r²SCAN predicts that the chalcopyrite copper gallium telluride (110) surface (4.2 Å film) has an ionization energy of 5.12 eV.
HSE12s predicts that the rock-salt lead polonide (001) surface (16.4 Å film) has a computed bandgap energy of 0.71 eV.
r²SCAN gives a (110) film of Mg4In3Ga2 (about 8 Å thick (on the ordered crystal's own axes), with Cd for the outermost In) a work function φ of 3.74 eV.
HSE06 predicts that Ag2Al2Mg6PdPtY6 (P-6) (remark: doubtful: it includes the strain energy of another functional's geometry) has a mixing enthalpy with respect to P-6 Mg3Y3PtAgAl and P-6 Mg3Y3PdAgAl of -0.822 meV per atom.
HISS gives a neutral S interstitial in In3GaS4Te2 (Cm) (30-atom cell) an average DOS within approximately ±0.4 eV of the Fermi level of 0.002 states/eV per atom.
HISS+SOC gives the BiLaO3 (010) surface (P2_1/c) (9.5 Å film) an EA of 1.90 eV.
PBEsol+D3(BJ) gives Bi4TeSeS (P21/m) a computed bandgap energy of 0.00 eV.
HSE06 predicts that ordered LaIn0.5Ga0.5 (P4/mmm) has a computed bandgap energy of 0.00 eV.